## hexagonal niobium(II) sulfide (NbS) (P-6m2, no. 187)
r2SCAN meta-GGA results
B<sub>0</sub>: 189 GPa

## hexagonal Gd-Sn compound Gd<sub>2</sub>Sn (P6<sub>3</sub>/mmc, no. 194)
r2SCAN meta-GGA results
B<sub>0</sub>: 60 GPa

## Na2ZnSe2 (Ibam)
G0W0@r2SCAN (with r2SCAN's spin-orbit coupling added) results
theoretical E<sub>g</sub>^dir (G0W0+SOC): 3.58 eV
theoretical G0W0+SOC direct–fundamental gap difference: 0.00 eV

## cubic titanium zinc nitride Ti<sub>3</sub>Zn<sub>2</sub>N (P4<sub>1</sub>32, no. 213), (211) surface plane
r2SCAN+rVV10 results
work function Φ: 3.7 eV